formula; space group; theory; result
Ta2Pd; P4/nmm, #129; DFT (PBEsol); formation enthalpy -0.26 eV atom⁻¹
La4SbSeS2; Pmmm, #47; DFT (PBEsol); "DOS within ~0.4 eV of E_F 0.531 states/eV per atom; mixing enthalpy with respect to Pmmm La4SbSe3 and Pmmm La4SbS3 22.00 meV/atom"